First-principles data

[DFT-r2SCAN] the Σ3 (55-1)/(117)[1-10] asymmetric tilt grain boundary in fluorite NiSi2: nearest-neighbor Ni-Ni distance (shortest) = 2.43 Å, d_min(Ni-Si) = 2.20 Å, nearest-neighbor Si-Si distance (shortest) = 2.37 Å
[rev-vdW-DF2] β1-NiZn [P4/mmm, #123]: nearest-neighbor Ni-Ni distance = 2.693 Å, shortest Ni-Zn interatomic distance = 2.510 Å, nearest-neighbor Zn-Zn distance = 2.693 Å
[DFT-r2SCAN] the (013) twin boundary in MnP-type NiSi: nearest-neighbor Ni-Ni distance (shortest) = 2.57 Å, d_min(Ni-Si) = 2.19 Å, nearest-neighbor Si-Si distance (shortest) = 2.60 Å